Computed values

| Formula | Symmetry | Functional | Theoretical least direct gap by G0W0 with spin-orbit coupling [eV] | Theoretical excess of the least direct gap over the band gap by G0W0 with spin-orbit coupling [eV] |
|---|---|---|---|---|
| CaCs2H6Sn | P4mm | G₀W₀@r²SCAN (with r²SCAN's spin-orbit coupling added) | 1.00 | 0.00 |